Calculated properties

Task: estimate the PET-OMat-S+D3(BJ) (machine-learned potential) result for the (110) surface of Al2CS (I-42d) (7.1 Å film).
Answer: E_surf 1.76 J m⁻²

Q: What does N12-SX give for the (0001) surface of hexagonal YH3O3 (P63/m) (8.7 Å film)?
A: The E_vac − E_VBM is 6.32 eV.

Task: estimate the DFT (r2SCAN) result for Ag3AuY2 (P4mm).
Answer: lattice parameter a 3.725 Å and unit-cell parameter c 9.134 Å

Q: What does DFT (LDA) give for the neutral Zn_Mg defect in InZn2LaMg (I-4m2) (25 atoms per supercell)?
A: The electronic density of states near the Fermi level (within about 0.4 eV) is 0.537 states/eV per atom.

Task: estimate the DFT-PBEsol result for HfBaAs2 (P63/mmc) (remark: without LO-TO splitting).
Answer: maximum zone-center phonon frequency (no LO-TO splitting) 199 cm^-1

Task: estimate the DFT (r2SCAN) result for the neutral Va_C defect (next to 1 Si) in GeSiCSn (Pm) (relative to the pure elements, supercell of 32 atoms).
Answer: formation energy -0.01 eV

Q: What does DFT-PBEsol give for CaMgTi2O6 (Pmn21)?
A: The hole conductivity effective mass (directional harmonic mean) is 0.816 mₑ.

Task: estimate the DFT-PBEsol result for Al4V8CN3 (P-3m1).
Answer: elastic stiffness coefficient c33 352.8 GPa, elastic stiffness coefficient c44 155.6 GPa and VRH Poisson's ratio 0.207

Task: estimate the DFT (LDA) result for the (110) surface plane of ordered In0.5Ga0.5S0.5Se0.5 (Pmn21) (t_film = 11.8 Å) (remark: doubtful: it includes the strain energy of another functional's geometry).
Answer: E_surf 0.35 J m⁻²

Q: What does hybrid DFT (HSE06) give for the Zr_Mg defect (3-fold site) in low-pressure Mg3BN3 (1/18 substitution) (remark: doubtful: the moment doesn't fit the electron count, so bands are partly filled on this k-mesh)?
A: The calculated maximum bandgap in the neighbourhood of the Fermi energy is 1.449 eV, the calculated energy gap between occupied and unoccupied states is 0.000 eV, the net spin magnetisation per cell is 1 μB and the maximum site-projected spin moment is 0.326 μB.

Q: What does SevenNet-0 (machine-learned potential) give for the neutral Va_Al defect in Al2CuCo2 (R-3m) (relative to the pure elements, supercell of 35 atoms)?
A: The formation energy is 1.37 eV.

Q: What does HSEsol give for a neutral As-on-Se antisite in a sheet of AsSeCl (36-atom cell) (remark: doubtful)?
A: The E_vac − E_VBM is 5.99 eV.